{"formula": "β-Ga2O3", "sg": "C2/m", "case": "Fe on Ga's site next to Ge on Ga's site, charge +1, spin 5/2, on the Ga site with 4 O at a mean 1.84 Å and the Ga site with 6 O at a mean 2.00 Å, about C1 symmetry, nucleus: O with 2 Ga at 1.84 to 1.95 Å and 1 Fe at 1.93 Å, 1.93 Å from the atom with the most spin", "xc": "HSE06", "¹⁷O Fermi contact term [MHz]": -13.9, "A_dip(¹⁷O) (A∥ = A_iso + 2A_dip) [MHz]": -2.70, "¹⁷O NQCC [MHz]": 4.27, "asymmetry of the EFG tensor": 0.67, "N↑ − N↓ in the atom's Voronoi cell [electrons]": 0.155, "s contribution to the site's PAW-sphere spin magnetisation [electrons]": 0.009}
{"formula": "ferroelectric orthorhombic hafnium oxide", "case": "magnesium substituting for hafnium paired with titanium substituting for hafnium (MgHf–TiHf), charge -1, spin 1/2, about C1 symmetry, nucleus: O with 3 Hf at 2.05 to 2.15 Å, 2.76 Å from the atom with the most spin", "xc": "HSE06", "remark": "this charge is never the stable one; the electron may be partly the host's own", "¹⁷O Fermi contact term [MHz]": -5.15, "A_dip(¹⁷O) (A∥ = A_iso + 2A_dip) [MHz]": -4.22, "¹⁷O NQCC [MHz]": 2.33, "asymmetry of the EFG tensor": 0.68, "N↑ − N↓ in the atom's Voronoi cell [electrons]": 0.021, "s contribution to the site's PAW-sphere spin magnetisation [electrons]": 0.001}
{"formula": "zinc oxide", "case": "iridium substituting for zinc (IrZn), charge 0, spin 3/2, about C3v symmetry, nucleus: O with 4 Zn at 1.97 to 1.98 Å, 3.31 Å from the atom with the most spin", "xc": "DD-PBE0 on HSE06 geometries", "¹⁷O Fermi contact term [MHz]": -1.86, "A_dip(¹⁷O) (A∥ = A_iso + 2A_dip) [MHz]": -0.45, "¹⁷O NQCC [MHz]": 0.18, "N↑ − N↓ in the atom's Voronoi cell [electrons]": 0.010}
{"formula": "baddeleyite (zirconia)", "case": "osmium substituting for zirconium (OsZr), charge 0, spin 1, about C1 symmetry, nucleus: O with 1 Os at 2.05 Å and 3 Zr at 2.18 to 2.33 Å, 2.05 Å from the atom with the most spin", "xc": "r²SCAN on HSE06 geometries", "remark": "in a test radical the isotropic part was over 25% off the all-electron value", "¹⁷O Fermi contact term [MHz]": -9.50, "A_dip(¹⁷O) (A∥ = A_iso + 2A_dip) [MHz]": 3.66}
{"formula": "ordered Hf₀.₅Zr₀.₅O₂", "sg": "No. 7", "case": "tungsten substituting for hafnium paired with a hydrogen interstitial (W_Hf–Hᵢ), polar orthorhombic phase, Hf and Zr in alternate (001) planes, charge -2, spin 1/2, about C1 symmetry, nucleus: O with 1 Hf at 2.04 Å, 1 W at 2.06 Å, 1 Zr at 2.06 Å and 1 H at 2.20 Å, 2.06 Å from the atom with the most spin", "xc": "r²SCAN on HSE06 geometries", "remark": "in a test radical the isotropic part was over 25% off the all-electron value", "¹⁷O Fermi contact term [MHz]": -2.27, "A_dip(¹⁷O) (A∥ = A_iso + 2A_dip) [MHz]": -5.64}
{"formula": "magnesium oxide", "case": "boron substituting for magnesium paired with scandium substituting for magnesium (BMg–ScMg), charge +1, spin 1/2, about Cs symmetry, nucleus: O with 4 Mg at 1.98 to 2.12 Å and 1 Sc at 2.04 Å, 2.76 Å from the atom with the most spin, mean of 2 alike", "xc": "HSE06", "¹⁷O Fermi contact term [MHz]": -43.2, "A_dip(¹⁷O) (A∥ = A_iso + 2A_dip) [MHz]": -4.89, "¹⁷O NQCC [MHz]": 1.54, "asymmetry of the EFG tensor": 0.63, "N↑ − N↓ in the atom's Voronoi cell [electrons]": 0.045, "s contribution to the site's PAW-sphere spin magnetisation [electrons]": 0.005}
{"formula": "alpha-alumina", "sg": "No. 167", "case": "silver substituting for aluminum (AgAl), charge 0, spin 1, about C3 symmetry, nucleus: O with 4 Al at 1.85 to 1.97 Å, 4.73 Å from the atom with the most spin, mean of 3 alike", "xc": "DD-PBE0 on HSE06 geometries", "¹⁷O Fermi contact term [MHz]": -1.54, "A_dip(¹⁷O) (A∥ = A_iso + 2A_dip) [MHz]": -0.95, "¹⁷O NQCC [MHz]": 2.53, "N↑ − N↓ in the atom's Voronoi cell [electrons]": 0.010}
{"formula": "IGZO", "sg": "No. 10", "case": "iridium substituting for gallium (IrGa), Ga and Zn ordered in rows, charge 0, spin 1, about Cs symmetry, nucleus: O with 2 Zn at 1.96 Å, 1 Ga at 2.04 Å and 1 Ir at 2.10 Å, 2.1 Å from the atom with the most spin", "xc": "PBEsol on HSE06 geometries", "¹⁷O Fermi contact term [MHz]": -45.2, "A_dip(¹⁷O) (A∥ = A_iso + 2A_dip) [MHz]": -7.78, "¹⁷O NQCC [MHz]": -2.58, "N↑ − N↓ in the atom's Voronoi cell [electrons]": 0.221}
{"formula": "cubic yttrium oxide", "case": "silicon substituting for yttrium (SiY), charge +2, spin 1/2, on the Y site with 6 O at a mean 2.28 Å, about C1 symmetry, nucleus: O with 1 Si at 1.68 Å and 3 Y at 2.48 to 2.78 Å, 2.75 Å from the atom with the most spin", "xc": "r²SCAN on HSE06 geometries", "remark": "in a test radical the isotropic part was over 25% off the all-electron value", "¹⁷O Fermi contact term [MHz]": -10.9, "A_dip(¹⁷O) (A∥ = A_iso + 2A_dip) [MHz]": -12.3}
{"formula": "quartz (silica)", "sg": "No. 154", "case": "carbon substituting for oxygen paired with zirconium substituting for silicon (CO–ZrSi), charge +1, spin 1/2, about C1 symmetry, nucleus: O with 2 Si at 1.60 to 1.62 Å, 2.88 Å from the atom with the most spin", "xc": "HSE06", "remark": "a lower, rearranged state exists", "¹⁷O Fermi contact term [MHz]": -6.42, "A_dip(¹⁷O) (A∥ = A_iso + 2A_dip) [MHz]": -3.59, "¹⁷O NQCC [MHz]": -5.14, "asymmetry of the EFG tensor": 0.21, "N↑ − N↓ in the atom's Voronoi cell [electrons]": 0.020, "s contribution to the site's PAW-sphere spin magnetisation [electrons]": 0.001}